Simulation summary

[r2SCAN+rVV10//rev-vdW-DF2] Ti(NH3)F adsorbate on the N/Ti-terminated TiN(100) facet (remark: the same calculation in rev-vdW-DF2 missed its lab check): E_form using solid Ti and HF, NH3 and H2 gases as references = -1.93 eV
[RPBE//rev-vdW-DF2] NH2N on the (111) surface of molybdenum (remark: the same calculation in rev-vdW-DF2 missed its lab check): ΔE_form (ref. NH3(g) and H2(g)) = 1.05 eV
[rev-vdW-DF2] CH3C(CH2)NC(CH2)N adsorbed on Ni/Si-terminated NiSi(111) (remark: this method missed its lab check): formation energy relative to CH4(g), NH3(g) and H2(g) = 4.19 eV
[HSE06] interstitial hydrogen close to the interface of m-HfO2(001) with amorphous SiO2, 4.4 Å into the amorphous SiO2 from interface 2, bonded to 1 O at charge +1, bonded to 1 Si at charge -1, Fermi level at the VBM of monoclinic HfO2, against H2 molecules (remark: one site in one model; not checked against measurements): defect formation energy in charge state 0 = 2.38 eV, defect formation energy in charge state -1 = 5.00 eV
[optB88-vdW//rev-vdW-DF2] adsorbed HCOO on a ruthenium (0001) surface already covered with 1.3 ethylbenzene molecules per square nanometer, 1.59 nm² cell, PhEt: ethylbenzene (remark: the same calculation in rev-vdW-DF2 missed its lab check on clean surfaces): formation energy relative to H2O(g), CH4(g) and H2(g) = 0.42 eV
[r²SCAN] O-site F dopant in a-InGaZnO4, O site with bonds to Ga (1.84, 1.88 Å) and Zn (2.03 Å) before defect formation, ε_F at the CBM, μ = ½E(F2) and ½E(O2) (remark: a learned potential made the glass; not checked against measurements; one site in one model): formation energy in charge state +1 = -0.72 eV
[r²SCAN] O vacancy holding two H in amorphous In-Ga-Zn oxide (In:Ga:Zn = 1:3:2), mean across sites, E_F at CBM, reservoirs ½O2 and ½H2 (remark: a learned potential made the glass; not checked against measurements): formation energy in charge state +2 = 3.12 eV, formation energy in charge state 0 = 4.17 eV
[RPBE//rev-vdW-DF2] BO adsorbed on Si-terminated tetragonal MoSi2(112) (remark: the same calculation in rev-vdW-DF2 missed its lab check): formation energy relative to BH3(g), H2O(g) and H2(g) = -1.16 eV